{"compound": "CaMg₂Cu₄", "system": "(100)-oriented film, around 8 Å in thickness, indices relative to the ordered structure's axes, outermost Cu exchanged for Ni", "method": "HSE06 hybrid DFT", "remark": "doubtful", "N(E) within ~0.2 eV of EF [states/eV per atom]": 0.382}
{"compound": "tetragonal NbPt₈", "space_group": "#139", "system": "(001) facet, 5.9 Å thin film", "method": "r2SCAN+SOC", "N(E) within ~0.2 eV of EF [states/eV per atom]": 0.959}
{"compound": "monoclinic CrMnSe₄", "space_group": "#10", "system": "2D sheet, 2 ML", "method": "DFT-LDA", "N(E) within ~0.2 eV of EF [states/eV per atom]": 0.420, "degree of spin polarisation around EF [%]": 67.44, "largest on-site spin moment [Bohr magnetons]": 3.028}
{"compound": "tetragonal Sc₄RhGa₃", "space_group": "#123", "method": "r2SCAN meta-GGA", "N(E) within ~0.2 eV of EF [states/eV per atom]": 0.470}
{"compound": "Sc3CoAg2", "space_group": "Cmmm", "system": "(010) surface, 6.8 Å film", "method": "HSE12s", "remark": "doubtful", "N(E) within ~0.2 eV of EF [states/eV per atom]": 0.598}
{"compound": "monoclinic Ni₃Si₄", "space_group": "#12", "system": "(010) facet, 7.2 Å thin film", "method": "AM05", "N(E) within ~0.2 eV of EF [states/eV per atom]": 0.516}
{"compound": "TbRu2P2", "space_group": "I4/mmm", "method": "PBEsol+U+SOC", "N(E) within ~0.2 eV of EF [states/eV per atom]": 0.390, "largest on-site spin moment [Bohr magnetons]": 5.876, "largest single-atom μ_orb (magnitude) [Bohr magnetons]": 1.329}
{"compound": "Ge2Te3", "space_group": "P-31m", "system": "sheet, 2 layers", "method": "rVV10", "remark": "doubtful", "N(E) within ~0.2 eV of EF [states/eV per atom]": 0.473}